With r2SCAN, we obtain for a Ga atom (bonded to 4 O; 2.77 Å from the defect) at an O vacancy (charge +2; the missing O was bonded to 3 In; nearest metals In at 2.2 Å, In at 2.4 Å, In at 2.7 Å, Ga at 2.8 Å and Zn at 3.3 Å) in amorphous mixed oxide of indium, gallium and zinc in the atomic proportions 2:3:1 (remark: not checked against measurements; a learned potential made the glass; without the cell's charged background, about 0.2 eV higher per unit of positive charge; with the core hole its sign may differ) a Ga 1s BE shift (initial state only) vs. mean Ga BE of the defect-free film of -0.38 eV and a defect-induced initial-state shift in the Ga 1s binding energy of the same atom of 0.29 eV.

Calculations on a Ga atom (bonded to 4 O; 3.95 Å from the defect) at an O vacancy (charge +2; the missing O was bonded to 3 Ga; nearest metals Ga at 2.0 Å, Ga at 2.0 Å, Ga at 2.3 Å, Ga at 2.8 Å and Ga at 3.0 Å) in a-In-Ga-O (cation ratio In:Ga = 1:5) with r2SCAN (remark: not checked against measurements; a learned potential made the glass; without the cell's charged background, about 0.2 eV higher per unit of positive charge; with the core hole its sign may differ) yield a Ga 1s BE shift (initial state only) vs. mean Ga BE of the defect-free film of 0.35 eV and a defect-induced initial-state shift in the Ga 1s binding energy of the same atom of 0.06 eV.

With r2SCAN, we obtain for a Ga atom (bonded to 5 O; 3.42 Å from the defect) at interstitial H (charge -1; as a hydroxyl; nearest metals Ga at 2.5 Å, Ga at 2.5 Å, Ga at 2.7 Å, Ga at 2.9 Å and Ga at 3.1 Å) in Ga2O3 (amorphous) (remark: not checked against measurements; a learned potential made the glass; metals trap two of the electrons; without the cell's charged background, about 0.2 eV higher per unit of positive charge; with the core hole its sign may differ) a Ga 1s BE shift (initial state only) vs. mean Ga BE of the defect-free film of -0.30 eV and a defect-induced initial-state shift in the Ga 1s binding energy of the same atom of 0.01 eV.

Calculations on a Ga atom (neighbours O at 1.79, 1.87, 1.87 and 2.00 Å; nearest metal In at 3.01 Å; 2.3 Å from the defect) at an O vacancy (charge +2; the missing O was bonded to 1 In and 3 Ga; nearest metals Ga at 2.2 Å, Ga at 2.3 Å, Ga at 2.3 Å, In at 2.7 Å and Ga at 3.0 Å) in a-In-Ga-O (cation ratio In:Ga = 1:1) with r2SCAN (remark: not checked against measurements; a learned potential made the glass; without the cell's charged background, about 0.2 eV higher per unit of positive charge; with the core hole its sign may differ) yield a Ga 1s BE shift (initial state only) vs. mean Ga BE of the defect-free film of 0.52 eV and a defect-induced initial-state shift in the Ga 1s binding energy of the same atom of 0.63 eV.

Calculations on a Ga atom (bonded to 5 O; 4.00 Å from the defect) at interstitial H (charge -1; as H on metal; nearest metals Zn at 1.6 Å, Ga at 2.1 Å, Ga at 2.4 Å, Zn at 3.0 Å and Zn at 3.1 Å) in amorphous Ga-Zn oxide (Ga:Zn = 1:1) with r2SCAN (remark: not checked against measurements; a learned potential made the glass; usually not the lowest form at this charge; without the cell's charged background, about 0.2 eV higher per unit of positive charge; with the core hole its sign may differ) yield a Ga 1s BE shift (initial state only) vs. mean Ga BE of the defect-free film of -0.29 eV and a defect-induced initial-state shift in the Ga 1s binding energy of the same atom of 0.00 eV.

Calculations on a Ga atom (bonded to 5 O; 3.81 Å from the defect) at an O vacancy with one H 2.4 Å away (charge -1; as H on metal; the missing O was bonded to 3 Ga; the metals nearest to the vacant site are Ga at 1.5 Å, Ga at 1.7 Å, Ga at 2.1 Å, Ga at 3.1 Å and Zn at 3.4 Å) in a-Ga-Zn-O (cation ratio Ga:Zn = 5:1) with r2SCAN (remark: not checked against measurements; a learned potential made the glass; metals trap two of the electrons; without the cell's charged background, about 0.2 eV higher per unit of positive charge; with the core hole its sign may differ) yield a Ga 1s BE shift (initial state only) vs. mean Ga BE of the defect-free film of 0.34 eV and a defect-induced initial-state shift in the Ga 1s binding energy of the same atom of 0.02 eV.

Calculations on a Ga atom (bonded to 4 O; 3.07 Å from the defect) at an O vacancy holding two H (charge 0; as two H on metals; the missing O was bonded to 2 In, 1 Ga and 1 Zn; nearest metals In at 2.0 Å, In at 2.2 Å, Ga at 2.3 Å, Zn at 2.8 Å and Ga at 3.3 Å) in amorphous mixed oxide of indium, gallium and zinc in the atomic proportions 3:1:2 with r2SCAN (remark: not checked against measurements; a learned potential made the glass; includes a lasting rearrangement of the glass; with the core hole its sign may differ) yield a Ga 1s BE shift (initial state only) vs. mean Ga BE of the defect-free film of 0.35 eV and a defect-induced initial-state shift in the Ga 1s binding energy of the same atom of -0.01 eV.

With r2SCAN, we obtain for a Ga atom (bonded to 4 O; 3.58 Å from the defect) at interstitial H (charge +1; as a hydroxyl; nearest metals Zn at 2.4 Å, In at 2.6 Å, Zn at 2.8 Å, Ga at 3.2 Å and Ga at 3.4 Å) in amorphous In-Ga-Zn oxide (In:Ga:Zn = 3:2:1) (remark: not checked against measurements; a learned potential made the glass; without the cell's charged background, about 0.2 eV higher per unit of positive charge; with the core hole its sign may differ) a Ga 1s BE shift (initial state only) vs. mean Ga BE of the defect-free film of 0.20 eV and a defect-induced initial-state shift in the Ga 1s binding energy of the same atom of 0.29 eV.